First-principles data

[r²SCAN+SOC] MgAu6Zn5 in #71, (001) surface, 6.6 Å slab: vacuum work function = 4.68 eV
[DFT-PBEsol] Sc5C in #166, (11-20) surface, 6.5 Å slab: vacuum work function = 3.06 eV
[DFT (LDA)] Zr2IrP in #11, (010) surface, 5.7 Å slab: vacuum work function = 3.46 eV
[DFT (r2SCAN)] ScAlGe in #12, (100) surface, 4.1 Å slab: vacuum work function = 3.58 eV